{"formula": "GaN", "case": "O substituting for N, charge state +1", "xc": "r2SCAN", "remark": "such values missed their lab check", "initial-state N 1s core-level binding-energy shift relative to the perfect crystal, averaged over 11 atoms 3.2 Å from the defect center [eV]": 0.49}
{"formula": "β-N₄Si₃", "sg": "P6₃/m", "case": "O substituting for N complexed with a Si-site vacancy, charge state -3, at the N site with 3 Si neighbors at 1.73 Å", "xc": "r2SCAN", "remark": "such values missed their lab check", "N 1s E_B(defective) − E_B(pristine) in the initial-state picture for an atom 3.5 Å from the defect centre [eV]": -1.20}